Computed values

We ran HSE06 ΔSCF on r²SCAN geometries on the Au interstitial in 4H-carborundum [P6_3mc] (4H polytype, charge -1, on the Si site with 4 C at 1.88 to 1.89 Å, atom: Au with 4 C at 2.05 to 2.49 Å and 1 Si at 2.27 Å, part of the defect) (remark: such values missed their lab check, which had only other elements; the frozen core may make Au's shifts too large) and found that its Au 4f BE shift referenced to the gold-on-silicon defect with charge -3 is 2.18 eV.

We ran HSE06 ΔSCF on r²SCAN geometries on a Ga–Au defect pair (Ga_{Si}–Au_{Si}) in diamond cubic elemental silicon [Fd-3m] (charge -2, atom: Au with 3 Si at 2.36 Å and 1 Ga at 2.61 Å, part of the defect) (remark: such values missed their lab check, which had only other elements; the reference defect: the ground state's spin is unsure; one k-point can split like atoms by about 0.3 eV; the frozen core may make Au's shifts too large) and found that its Au 4f BE shift referenced to the gold-on-silicon defect with charge -1 is -0.74 eV.